* AgCuIn2S2Te2 in C2: r²SCAN0 volume 27.0 Å³/atom